Formula & Symmetry & Method & Result \\
\hline
Pt$_{8}$W & I4/mmm & DFT (r2SCAN) & N(E$_{F}$) including spin-orbit coupling 0.84 per eV per atom; binding energy per atom relative to free atoms (SOC included) 5.61 eV/atom \\
Ba$_{2}$CuGa$_{3}$Sn$_{4}$ & P$\bar{4}$m2 & DFT (r2SCAN) & N(E$_{F}$) including spin-orbit coupling 0.33 per eV per atom \\
Hg$_{4}$SSe$_{2}$Te & I$\bar{4}$2m & r2SCAN+rVV10 & N(E$_{F}$) including spin-orbit coupling 0.001 per eV per atom \\
PdPrSn & Pnma & DFT (r2SCAN) & N(E$_{F}$) including spin-orbit coupling 0.66 per eV per atom \\